| Crystal | System | Method | Remark | Bader charge of Mo (ground state) [e] | Bader charge of Mo (with the core hole, counting its charge) [e] | Range of the initial-state Mo 3d5/2 shifts over the like atoms (highest less lowest) [eV] |
|---|---|---|---|---|---|---|
| pristine molybdenum (110) substrate | surface Mo atom (bonded to 10 Mo, and to I of the adsorbate; level with the adsorbate-free surface's top heavy atom; one of 6 alike) beside reacted SiH2I2 (split into Si (on Mo), 2 × H (on Mo) and 2 × I (on Mo)), coverage 0.89 per nm² | r2SCAN on r2SCAN+rVV10 geometries | other products may be lower | 0.06 | -0.39 | 0.11 |